Calculated properties

PBEsol gives ordered MoSe1.75Te0.25 (No. 8) a mean distance from the Mo site to its 6 nearest neighbours of 2.574 Å.
PBE predicts that NaCrMoS4 (P2/m) (remark: doubtful) has a mean distance from the Mo site to its 6 nearest neighbours of 2.443 Å.
rev-vdW-DF2 predicts that SnMoSe4 (No. 10) has a mean distance from the Mo site to its 6 nearest neighbours of 2.558 Å.
PBEsol gives Ta4MoC5 (C2/m) a mean distance from the Mo site to its 6 nearest neighbours of 2.222 Å.
PBE+D3(BJ) predicts that ordered MoS0.25Se1.75 (No. 6) has a mean distance from the Mo site to its 6 nearest neighbours of 2.512 Å.
rev-vdW-DF2 predicts that PtMoS4 (No. 10) has a mean distance from the Mo site to its 6 nearest neighbours of 2.426 Å.
PBE predicts that IrMo2HfO8 (No. 12) has a mean distance from the Mo site to its 6 nearest neighbours of 2.011 Å.
PBE gives Ti2Nb3MoN6 (Cm) a mean distance from the Mo site to its 6 nearest neighbours of 2.209 Å.
rVV10 predicts that PtMoSe4 (No. 10) (remark: not the ground state) has a mean distance from the Mo site to its 6 nearest neighbours of 2.589 Å.
r2SCAN gives MoZr2HfN4 (No. 12) a mean distance from the Mo site to its 6 nearest neighbours of 2.316 Å.
PBE gives MoTaC2 (No. 12) a mean distance from the Mo site to its 6 nearest neighbours of 2.213 Å.
PBE predicts that Cr3MoO8 (No. 6) has a mean distance from the Mo site to its 6 nearest neighbours of 1.979 Å.